DFT results

Within transition-state theory on CCSD(T)//PBE0-D3(BJ) with Lindemann falloff, the gas-phase reaction SiH2(CH3)2 → SiHCH3 + CH4 (remark: the same calculation in ωB97M-V missed its lab check on main-group rates) is found to have a log₁₀ of the unimolecular rate constant k_uni (s⁻¹) at 300 °C in 100 Pa of N2 of -14.2. a Ge dangling bond (backed by two Ge and one Si) near the interface of SiO2 on relaxed Si0.25Ge0.75(001) (0.5 Å into the Si0.25Ge0.75 from interface 2, total charge 0, reaction: Ge• + H2O → Ge-OH + H) was studied in r2SCAN (remark: one path at one site in one model; the released atom ends up bonded, not free; not checked against measurements), where its IS energy referenced to the separated reactants, neutral dangling bond and gas-phase H2O equals -0.20 eV, its energy of the transition state with respect to the neutral dangling bond plus free H2O equals 1.20 eV and its ΔEFS vs. DB⁰ + H2O(g) equals 0.37 eV. Within optB88-vdW//r2SCAN+rVV10, the reaction O-H* + Ru(tmm)(CO)3 → O-Ru(CO)3(tmm·H)* (Ru(tmm)(CO)3 = tricarbonyl(trimethylenemethane)ruthenium) at a full inhibitor layer of (dimethylamino)trimethylsilane (bound by SiMe3(NMe2) + H* → SiC3H9* + C2H7N; 2.0 per nm²) on OH/NH-covered β-Si3N4(0001), with 6.0 OH nm⁻² and 6.0 NH nm⁻² (1.50 nm² cell) (remark: not checked against measurements; the slab has a lower form) is found to have a ΔEr for forming the adsorbed products from the non-interacting reactants of 1.55 eV. anatase TiO2 with 2 Lu for Ti and 1 O vacancy in 16 formula units (lowest arrangement found, stress-free, space group P1) was studied in r2SCAN+rVV10 (remark: not checked against measurements), where its lattice constant along the shortest axis equals 3.798 Å, its length of the second-longest cell vector equals 3.799 Å, its longest cell parameter equals 9.832 Å, its cell volume per formula unit equals 35.46 Å³ and its largest displacement magnitude u_max from ideal positions equals 0.49 Å. an excess oxygen atom in a-MoN (mean over cells, without zero-point energy) was studied in PBEsol on rescaled r2SCAN geometries (remark: not checked against measurements; a most stable site has a host atom moved to another place, and a lower one may have been missed; an unconverged hop may be higher; leaves out a cell with no converged saddle; for H in metallic glasses such barriers are mostly above the measured ones; a learned potential made the glass), where its Ea,diff equals 2.42 eV. Within ωB97M-V/SMD//B3LYP-D4, the first-formed intermediate of the aqueous etch step in which H2O, with the help of H3PO4, breaks the Si-N bond of Si(NH2)3-N(SiH3)2 (a cluster representing silicon nitride) (3 further explicit waters, etchant at 1 mol/L, associative path; at this point: adduct) is found to have a Si–N(leaving group) Wiberg bond index of 0.67, an IAO partial charge of the central Si of 1.71 e, an IAO charge on the leaving N of -1.34 e and a Wiberg bond index of the newly formed Si–O bond of 0.42. the gas-phase dissociative electron attachment e⁻ + HfH2Cl2 → HfHCl2 + H⁻ was studied in ωB97M-V//ωB97X-D3(BJ) (remark: not checked against measurements), where its 0 K thermochemical limit for the reaction equals 2.56 eV. Within r2SCAN+rVV10, single Sb atom on freestanding monolayer 1H-WSe2 with one W and its six coordinating Se atoms removed (where it lands, in a periodic sheet of 74 atoms) is found to have an energy of the highest occupied state referenced to the atom-side vacuum level of -5.33 eV and an E_LUMO − E_vac (atom side) of -5.09 eV. Within binary-encounter-Bethe (BEB) theory on Hartree-Fock orbitals with an ωB97M-V threshold, gaseous ClCN (name: cyanogen chloride) (remark: not checked against measurements) is found to have a total ionization cross section at an incident electron energy of 200 eV of 4.61 Å², a total ionization cross section at an incident electron energy of 500 eV of 2.75 Å² and a total ionization cross section at an incident electron energy of 1000 eV of 1.67 Å². Within PBEsol, randomly placed Ru atoms on Cu sites in Cu (space group Fm-3m) (2.9 per 100 lattice sites) is found to have a mass per unit volume of 9.42 g/cm3 and a (V − V_perfect)/V_perfect at equal number of lattice sites (uncertainty ≥ 0.5 pp) of 1.1 %. Within HSE06//r2SCAN+rVV10, the reaction 1/2 Br2(g) → Br(surface) on initially bare Si0.5Ge0.5(100), with buckled dimers (p(2×2)), after adsorbing 9.8 Br per nm² (1.23 nm² cell) (remark: r2SCAN+rVV10 missed its lab check on metals; a rebuilt layer, which a real surface needn't reach; one random arrangement of the alloy) is found to have a mean ΔE_rxn from zero up to this coverage of -1.49 eV and an average reaction energy from 8.2 per nm² to this coverage of -0.64 eV. Within PBEsol, interstitial Na in 4H-SiC (space group P63mc) (in the lowest form on its migration path) (remark: not checked against measurements) is found to have a relaxation volume at charge +1, Fermi level at the top of the valence band of 11.3 Å³ and a relaxation volume in charge state +1 with the Fermi level at the conduction band minimum of 11.5 Å³. Within r2SCAN+rVV10, F-substituted α-MoO3(010) (initially bare, 10.8 O replaced per nm², 2 F per replaced O) (1.29 nm² cell) (remark: a rebuilt layer, which a real surface needn't reach; the slab may be too thin) is found to have a pre-modification mean Bader charge, lifted surface Mo bonded to 5 added F of 2.80 e and a mean net Bader charge after modification, lifted surface Mo atoms bonded to 5 added F atoms of 3.04 e. Within transition-state theory on rev-vdW-DF2//r2SCAN+rVV10 (no better than guessing on published processes), the initial uptake of HfCl4 after the inhibitor acetic acid (100 Pa; a layer with a one-molecule gap in each cell wherever it stays) on clean (111) surface of platinum in comparison with amorphous SiO2 bearing 4.1 OH per square nanometer (precursor at 10 Pa) (remark: this method missed its lab check on sticking probabilities; first steps on ideal surfaces, not a film's selectivity; one patch of a glass that a learned potential made; the slab has a lower form; this approach missed its lab check on selectivity; uptake on Pt(111) is rough; uptake on SiO2 may be too low) is found to have a log10[uptake rate on Pt(111) / uptake rate on SiO2] at 150 °C of 1.0. the gas-phase reaction SiF4 + NH3 → SiF3(NH2) + HF was studied in ωB97M(2)//PBE0-D3(BJ) (remark: not checked against measurements; the barrier from the reactants' complex may be much higher), where its HTS − ΣH(separated reactants) at 298 K, one step equals 107.2 kJ/mol. *CH3CCCCH3 → *CH3CCCCH2 + *H on the Co/Si-terminated CoSi2(110) facet was studied in r2SCAN+rVV10//rev-vdW-DF2 (remark: not checked against measurements), where its reaction energy at infinite separation of the adsorbed species equals -0.12 eV. A Ga atom (bonded to 4 O; 3.93 Å from the defect) at an O vacancy (charge +2; the missing O was bonded to 2 In and 1 Ga; nearest metals Ga at 2.4 Å, In at 2.6 Å, Ga at 3.2 Å, In at 3.3 Å and Zn at 3.4 Å) in amorphous indium gallium zinc oxide with an atomic ratio of In:Ga:Zn = 3:1:2 was studied in r2SCAN (remark: such values missed their lab check; a learned potential made the glass), where its C_Q(⁷¹Ga) equals 16.6 MHz and its η (EFG) equals 0.50. A Zn atom (bonded to 4 O; 3.42 Å from the defect) at interstitial H (charge -1; as a hydroxyl; nearest metals Ga at 2.5 Å, Ga at 2.6 Å, Zn at 2.6 Å, Ga at 2.8 Å and Zn at 2.9 Å) in a-InGaZnO4 obtained at a quenching rate of 270 K ps⁻¹ was studied in r2SCAN (remark: not checked against measurements; a learned potential made the glass; it may ionize in a larger cell; metals trap two of the electrons, and in HSE06 such forms are almost never as stable as charge +1; without the cell's charged background, about 0.2 eV higher per unit of positive charge; with the core hole its sign may differ), where its initial-state Zn 1s core-level shift (CLS) from the mean Zn binding energy in the defect-free film equals -0.25 eV and its initial-state Zn 1s core-level shift (CLS) from the same atom's binding energy in the pristine structure equals -0.12 eV. wurtzite AlN doped with 33.3% Lu on the cation sites ((0001) film at +2% biaxial strain, one quasi-random Al32Lu16N48 cell) was studied in LDA (remark: the same calculation in r2SCAN+rVV10 missed its lab check), where its high-frequency relative permittivity ε∞ perpendicular to c equals 5.46 and its ε∞,∥ equals 5.72. Within HSE06, a missing oxygen atom near the interface of o-Hf0.5Zr0.5O2(100) on a-SiO2 (3.0 Å into the orthorhombic Hf0.5Zr0.5O2 from interface 2, at a site bonded to 2 Hf + 1 Zr) (remark: one site in one model; this method missed its lab check) is found to have a vertical level above valence band of orthorhombic Hf0.5Zr0.5O2 (charge +2 to +1) of 5.29 eV, an E(q = +1, geometry of q = +2) − E(q = +1, relaxed geometry) of 1.07 eV, a vertical level above valence band of orthorhombic Hf0.5Zr0.5O2 (charge +1 to +2) of 2.95 eV, an E(q = +2, geometry of q = +1) − E(q = +2, relaxed geometry) of 1.27 eV and a 1D configuration coordinate offset ΔQ, charge states +2/+1 of 4.0 amu^½ Å. an extra Li atom in amorphous SiO2 with one OH group to six Si (charge +1, Fermi level at mid-gap, mean over cells' lowest sites) was studied in DD-PBE0 on r2SCAN geometries (remark: not checked against measurements; the glass is a bond-switching model), where its E_sol vs. isolated Li atom equals -4.38 eV. Within r2SCAN on HSE06 geometries, Sb on N's site in wurtzite GaN (space group P63mc) (charge +1, spin 1/2, about C1 symmetry, nucleus: Ga with 4 N at 1.92 to 1.95 Å, 4.98 Å from the atom with the most spin) is found to have a ⁶⁹Ga quadrupole coupling constant of -8.39 MHz and a ∫(ρ↑ − ρ↓) dV over the atom's Voronoi cell of 0.006 electrons. Within ωB97M-V//ωB97X-D3(BJ), gaseous V(OiPr)2 (name: diisopropoxovanadium) is found to have a multiplicity of the electronic ground state of 4. Within RPBE-D3//r2SCAN+rVV10, HCl adsorbed on bare anatase TiO2(001) (coverage 0.78 per nm², intact) (remark: not checked against measurements; the real surface's reconstruction is left out; at best metastable, as a reacted form is lower in r2SCAN+rVV10; a bond of the surface opens) is found to have an adsorption energy E_ads (negative = exothermic) of -0.34 eV. an isolated ZnO(110) slab of 7 cation planes built from the B1 (Fm-3m) phase (bare) was studied in PBEsol on r2SCAN+rVV10 geometries (remark: not checked against measurements), where its energy of the crystal that it was cut from relative to the bulk wurtzite (P63mc) phase equals 226.5 meV per cation. Within r2SCAN+rVV10, MoCl5 adsorbed on a full inhibitor layer of (dimethylamino)trimethylsilane (bound by SiMe3(NMe2) → SiC4H12N* + CH3*; 0.9 per nm²) on clean amorphous Al2O3 (1.11 nm² cell) (remark: one patch of a glass that a learned potential made) is found to have a closest Mo···O contact, Mo of the molecule to O of the surface of 2.16 Å, a Δz of the precursor's Mo from the undisturbed layer's top heavy atom, positive above it of -1.2 Å and an adsorbate net charge from Bader analysis of -0.24 e. An N atom (bonded to 2 H and C, and to Ru of the surface; donating an H bond to O) of intact adsorbed BuNH2 on O-precovered Ru(0001) (0.25 ML, hcp sites, 2×2) (coverage 0.99 per nm²) was studied in r2SCAN ΔSCF on r2SCAN+rVV10 geometries (remark: not checked against measurements), where its core-level N 1s binding-energy shift (relative to N bonded to 2 H and C in gaseous BuNH2, after adding the adsorbate-free surface's work function) equals 0.05 eV, its initial-state part of the N 1s shift (relative to N bonded to 2 H and C in gaseous BuNH2, after adding the adsorbate-free surface's work function) equals 2.98 eV and its final-state (screening) part of the N 1s shift (relative to N bonded to 2 H and C in gaseous BuNH2, after adding the adsorbate-free surface's work function) equals -2.93 eV. barium-doped Hf0.5Zr0.5O2 in the polar Pca2_1 phase, Ba on 3.12% of cation sites with compensating V_O on 1.56% of O sites ((111) film at +2% biaxial strain, one quasi-random Zr16Hf15BaO63 cell) was studied in r2SCAN+rVV10, where its effective coordination number of Ba equals 7.0, its mean bond length around Ba equals 2.611 Å, its effective coordination number of Hf equals 6.6, its mean bond length around Hf equals 2.138 Å, its effective coordination number of Zr equals 6.5 and its mean bond length around Zr equals 2.150 Å. Within optB88-vdW//rev-vdW-DF2, the reaction Mo(Cp)* → Mo(cyclo[CCHCHCHCH])* + H* on Mo/N-terminated β-Mo2N(001) (remark: the same calculation in rev-vdW-DF2 missed its lab check) is found to have a forward activation barrier from the adsorbed reactant of 0.81 eV. Within r2SCAN+rVV10, the Al(110) surface carrying 13.3 adsorbed iodine atoms per nm², with no termination before adsorption (0.90 nm² cell) (remark: a rebuilt layer, which a real surface needn't reach; from a provisional projection) is found to have an average ICOHP of the intact Al–Al back bonds before surface modification, for a lifted surface Al that binds 3 added I of -2.68 eV and an ICOHP averaged over the remaining back bonds to Al after the modification step, for a lifted surface Al bonded to 3 of the added I atoms of -4.67 eV. Within r2SCAN + a Boltzmann size-effect model, Mg2Cu3Si (space group P6_3/mmc, #194) ((10-10) top surface, current in that plane and perpendicular to [-12-10], single crystal with fully diffuse surfaces) (remark: not checked against measurements; its bulk resistivity comes from a calculation that missed its lab check) is found to have a line resistivity at 295 K (5 nm CD, aspect ratio 1) of 16.9 μΩ·cm, a line resistivity at 295 K (10 nm CD, aspect ratio 1) of 10.7 μΩ·cm and a line resistivity at 295 K (20 nm CD, aspect ratio 1) of 7.52 μΩ·cm. Within ωB97M-V/C-PCM//B3LYP-D4, the aq. reaction producing GeHF(SiH3)2 + H2 from HF + GeH2(SiH3)2 (undissociated molecules at 1 mol/L in pure water, no explicit solvent) (remark: checked against only a few measurements) is found to have a ΔG_rxn at 25 °C of -22.3 kJ/mol.